Calculated properties

Compound & Space group & System & Method & Intraband plasma energy ħω_p [eV] \\
\hline
MgAl$_{2}$Zr$_{7}$N$_{11}$ & #8 & - & r²SCAN, from the optical spectrum & 2.92 \\
HgIn & #221 & wavelength: 633, thickness: 10 & PBEsol, from the optical spectrum & 9.94 \\